DFT results

C15 LuNi2 (using the PuNi2 cell parameters) was studied in optPBE-vdW, where its bulk modulus equals 114 GPa.
Within G0W0+BSE, tetragonal MgAg2F8 (I422) is found to have a median energy of optical transitions of 7.355 eV.